PBEsol on HSE06 geometries run on wurtzite aluminium nitride, Ca-Sc pair (Ca(Al)–Sc(Al)), charge +1, spin 1, about Cs symmetry, nucleus: Al with 4 N at 1.85 to 1.91 Å, 1.91 Å from the atom with the most spin, mean of 2 alike finished: ²⁷Al quadrupolar coupling constant = 5.01 MHz, Voronoi spin population of the atom = -0.002 electrons
HSE06 run on α-Al2O3 (R-3c), Ca on Al's site next to Hf on Al's site, charge +2, spin 1, about C1 symmetry, nucleus: Al with 6 O at 1.79 to 2.16 Å, 5.86 Å from the atom with the most spin finished: ²⁷Al quadrupolar coupling constant = -7.03 MHz, quadrupole asymmetry parameter = 0.87, Voronoi spin population of the atom = -0.007 electrons, atomic s spin population ρs (PAW sphere) = -0.003 electrons, p-orbital spin population in the atom's PAW sphere = -0.004 electrons, atomic d spin population ρd (PAW sphere) = -0.001 electrons
HSE06 run on α-quartz GeO2 (P3121), Al on Ge's site next to Si on Ge's site, charge +1, spin 1, about C1 symmetry, nucleus: Al with 4 O at 1.68 to 1.84 Å, part of the defect, 1.84 Å from the atom with the most spin finished: ²⁷Al quadrupolar coupling constant = -18.0 MHz, quadrupole asymmetry parameter = 0.36, Voronoi spin population of the atom = -0.018 electrons, atomic s spin population ρs (PAW sphere) = -0.006 electrons, p-orbital spin population in the atom's PAW sphere = -0.013 electrons, atomic d spin population ρd (PAW sphere) = -0.003 electrons